DFT results

DD-PBE0 on HSE06 geometries predicts that indium-site silicon neighboring indium-site molybdenum in bixbyite indium(III) oxide in Ia-3 (charge +2, spin 1, on the In site with 6 O at a mean 2.19 Å and the In site with 6 O at a mean 2.19 Å, about C1 symmetry, nucleus: Mo with 6 O at 1.92 to 2.27 Å, part of the defect and with the most spin) (remark: transition-metal guests' couplings missed their lab check; the orbital term is left out, and may be large) has an isotropic ⁹⁵Mo hyperfine coupling a of 83.4 MHz and an axial ⁹⁵Mo hyperfine coupling b (A∥ = a + 2b) of -11.5 MHz.